| Compound | Space group | System | Functional | Remark | Result |
|---|---|---|---|---|---|
| Pb2Se5Sn8Te5 | P1 | As at the Te position (site 2 of 5), 1 out of 10 | PBEsol | - | lattice constant a 4.349 Å; lattice constant b 8.608 Å; lattice constant c 15.58 Å; mean distance from the doped site to its 6 nearest neighbours 2.913 Å; change in volume per atom -1.581 % |
| CSeY2 | P63/mmc | As at the C position, 1 out of 8 | LDA | doubtful: it includes the strain energy of another functional's geometry | substitution energy -1.98 eV |
| CrPd9Au2 | P4/mmm | - | MS-B86bl | not the ground state | density of states within about 0.4 eV of the Fermi level 1.180 states/eV per atom; spin polarisation near the Fermi level 16.71 %; largest spin moment on one atom 3.091 μB |
| Ba2BiNbO6 (barium bismuth niobium oxide) | C2/c | Sr at the Ba position (site 2 of 2), 1 out of 8 | optB88-vdW | doubtful: it includes the strain energy of another functional's geometry | substitution energy 0.08 eV |